| formula | space group | case | theory | direction-averaged hole mass mh (harmonic mean) [m₀] |
|---|---|---|---|---|
| CsCu2Br3 | Cmcm | under uniaxial strain of -1% in the [010] direction | PBE+D3(BJ) | 1.889 |